DFT results

Within PET-MAD-S 1.6 (machine-learned potential), Ta4As3P in C2 is found to have a VRH shear modulus G of 97.56 GPa, a Hill-averaged Young's modulus of 243.8 GPa, a highest Gamma-point phonon wavenumber of the calculated cell of 352.1 cm^-1, a VRH Poisson's ratio of 0.249, a longitudinal wave speed c_L in a polycrystal of 4.927 km s⁻¹ and an isotropic aggregate V_S of 2.848 km s⁻¹.
Within PET-OMat-S+D3(BJ) (machine-learned potential), In3GaS4 in P3m1 is found to have a VRH shear modulus G of 16.97 GPa, a Hill-averaged Young's modulus of 43.47 GPa, a single-crystal elastic constant C11 of 78.47 GPa, a single-crystal elastic constant C12 of 28.32 GPa, a single-crystal elastic constant C13 of 14.27 GPa and a single-crystal elastic constant C33 of 43.94 GPa.
Zn2GeSiN4 in Pc was studied in PET-OMAD-S (machine-learned potential), where its VRH shear modulus G equals 102.9 GPa and its Hill-averaged Young's modulus equals 260.9 GPa.
Within PET-OMat-S (machine-learned potential), Sn4HfGe3N8 in Pm is found to have a VRH shear modulus G of 51.19 GPa, a Hill-averaged Young's modulus of 129.0 GPa, a highest Gamma-point phonon wavenumber of the calculated cell of 788.0 cm^-1, an E_mix (ref. SnGeN2 and SnHfN2, both Ima2) of 5.951 meV atom⁻¹, a VRH Poisson's ratio of 0.260 and a longitudinal wave speed c_L in a polycrystal of 4.831 km s⁻¹.
InAlPAs in Pmn21 was studied in DFT (PBEsol), where its VRH shear modulus G equals 33.88 GPa and its Hill-averaged Young's modulus equals 87.39 GPa.
Within DFT (r2SCAN), In2GaAlSb2As2 in Pmm2 is found to have a VRH shear modulus G of 30.72 GPa, a Hill-averaged Young's modulus of 77.89 GPa, a highest Gamma-point phonon wavenumber of the calculated cell of 322.4 cm^-1, a VRH Poisson's ratio of 0.268, a H_V (empirical estimate) of 4.638 GPa and a longitudinal wave speed c_L in a polycrystal of 4.315 km s⁻¹.
Pt3Si2 in Cmcm was studied in MACE-MPA-0 (machine-learned potential), where its VRH shear modulus G equals 63.10 GPa, its Hill-averaged Young's modulus equals 171.9 GPa, its highest Gamma-point phonon wavenumber of the calculated cell equals 358.9 cm^-1, its VRH Poisson's ratio equals 0.362, its longitudinal wave speed c_L in a polycrystal equals 4.575 km s⁻¹ and its isotropic aggregate V_S equals 2.126 km s⁻¹.
TaWMoP3 in Amm2 was studied in PET-MAD-S 1.6 (machine-learned potential), where its VRH shear modulus G equals 127.4 GPa, its Hill-averaged Young's modulus equals 317.3 GPa and its VRH Poisson's ratio equals 0.245.
TiSnO4 in I-4m2 was studied in DFT (r2SCAN), where its VRH shear modulus G equals 51.32 GPa, its Hill-averaged Young's modulus equals 141.1 GPa, its E_mix (ref. SnO2 and TiO2, both I41/amd) equals 38.64 meV atom⁻¹, its VRH Poisson's ratio equals 0.374, its longitudinal wave speed c_L in a polycrystal equals 7.104 km s⁻¹ and its isotropic aggregate V_S equals 3.185 km s⁻¹.
SnSi3O8 in C2 was studied in rigid-ion Morse (force field), where its VRH shear modulus G equals 21.68 GPa and its Hill-averaged Young's modulus equals 37.69 GPa.
Within Stillinger-Weber (force field), CdHgSeTe in P3m1 is found to have a VRH shear modulus G of 19.51 GPa, a Hill-averaged Young's modulus of 51.37 GPa, a single-crystal elastic constant C11 of 74.46 GPa, a single-crystal elastic constant C12 of 35.40 GPa, a single-crystal elastic constant C13 of 30.78 GPa and a single-crystal elastic constant C33 of 77.21 GPa.
Within PET-OMat-S (machine-learned potential), Ta3Nb3C2N4 in C2 is found to have a VRH shear modulus G of 157.2 GPa, a Hill-averaged Young's modulus of 398.0 GPa, a highest Gamma-point phonon wavenumber of the calculated cell of 729.8 cm^-1, an E_mix (ref. TaNbN2 and TaNbC2, both C2) of -38.48 meV atom⁻¹, a VRH Poisson's ratio of 0.266 and a longitudinal wave speed c_L in a polycrystal of 6.840 km s⁻¹.
In6Ga2Se5S3 in Pm was studied in PET-OMat-S+D3(BJ) (machine-learned potential), where its VRH shear modulus G equals 15.45 GPa, its Hill-averaged Young's modulus equals 39.36 GPa and its VRH Poisson's ratio equals 0.274.
Within MACE-MPA-0 (machine-learned potential), MgZn3Sn2O8 in R-3m is found to have a VRH shear modulus G of 53.56 GPa, a Hill-averaged Young's modulus of 143.8 GPa, an E_mix (ref. Zn2SnO4 and Mg2SnO4, both Fd-3m) of -3.303 meV atom⁻¹, a VRH Poisson's ratio of 0.342, a longitudinal wave speed c_L in a polycrystal of 6.178 km s⁻¹ and an isotropic aggregate V_S of 3.027 km s⁻¹.
Within MACE-MPA-0 (machine-learned potential), InGa4Sb5 in Cm is found to have a VRH shear modulus G of 23.73 GPa and a Hill-averaged Young's modulus of 60.97 GPa.
Within PET-OMAD-S+D3(BJ) (machine-learned potential), MgCdCl4 in C2/m is found to have a VRH shear modulus G of 13.40 GPa, a Hill-averaged Young's modulus of 34.19 GPa and a VRH Poisson's ratio of 0.276.